Computed values

DFT-PBEsol gives YPtGa$_3$ (space group I$\bar{4}$m2) a lattice parameter a of 4.055 Å and a c-axis lattice parameter of 10.81 Å.